DFT results

| Compound | Symmetry | System | Theory | Remark | Result |
|---|---|---|---|---|---|
| Cd5STe4 | Cm, monoclinic | - | PW91 | - | average electron effective mass 0.07 m0 |
| TaHfN2 | P-6m2, hexagonal | neutral hafnium-on-tantalum antisite defect (Hf_Ta), 36 atoms per supercell, pure elements as reference | PET-OMAD-S (machine-learned potential) | - | E_f -1.24 eV |
| InBP2 (11-20) surface | R3m, rhombohedral | t_film = 7.4 Å | MACE-MPA-0 (machine-learned potential) | - | surface energy 0.05 J m-2 |
| Sn8Te3SSe4 | - | 2D sheet | DFT-LDA | doubtful: the cell and its end members may not have kept one structure | mixing energy relative to isostructural Sn2SSe and Sn2TeSe sheets 0.738 meV atom⁻¹ |
| AlGaO3 (0001) surface | R-3, rhombohedral | t_film = 8.9 Å | SevenNet-l3i5+D3(BJ) (machine-learned potential) | - | surface energy 1.29 J m-2 |
| pyrite-type CdS2 | Pa-3 | (001) surface, 15.7 Å film | PBE+rVV10L | doubtful: the k-points may have missed a band edge, or a crossing of bands | electron affinity χ 3.68 eV |
| Bi2Sb2SeTe5 | - | neutral bismuth vacancy (V_Bi) in a sheet, simulation box of 20 atoms | GGA-PBEsol | doubtful | vacuum work function 5.25 eV |
| NbTaScLuO8 | P2, monoclinic | - | AM05 | doubtful | direction-averaged hole mass m_h (harmonic mean) 2.869 m0 |
| Cd4SSe3 (010) surface | Cm, monoclinic | t_film = 8.5 Å | GGA-PBEsol | - | ionization potential (IP) 5.89 eV |
| HfSiN2O | P2_1, monoclinic | substitutional bismuth on the silicon site (Bi_Si), sublattice concentration 1/6 | r2SCAN+D3(BJ) | - | net spin magnetic moment per cell 1 Bohr magnetons; highest spin moment of any atom 0.271 Bohr magnetons |
| AgTe2Se | I4/mmm, tetragonal | - | r²SCAN | doubtful: it includes the strain energy of another functional's geometry | energy relative to the composition-weighted average of AgTe3 and AgSe3 in their Im-3m forms -31.44 meV atom⁻¹ |
| Zr2HfS5Se | P3m1, trigonal | substitutional bromine on the selenium site (Br_Se), sublattice concentration 1/4 | optB86b-vdW | doubtful | net spin magnetic moment per cell 0.288 Bohr magnetons; highest spin moment of any atom 0.041 Bohr magnetons |
| SnPtTe4 | P2/m | Ga substituting for Sn, 1 in 4 | PBE+D3(BJ) | - | average DOS within approximately ±0.4 eV of the Fermi level 0.378 states/eV per atom |
| AlCuPBr | R3m, rhombohedral | 2D sheet, 4 ML | rev-vdW-DF2 | - | nearest-neighbor distance averaged over all atoms 2.368 angstrom; thickness d from the bottommost to the topmost atom 24.27 angstrom; avg. interlayer spacing 6.803 angstrom |
| ZnLaSbO | P4/nmm, tetragonal | - | r²SCAN | - | volume 21.4 Å³ per atom |
| Nb2SC MAX phase | P6_3/mmc, hexagonal | neutral carbon-on-sulfur antisite defect (C_S), simulation box of 32 atoms | PW91 | - | average DOS within approximately ±0.4 eV of the Fermi level 0.411 states/eV per atom |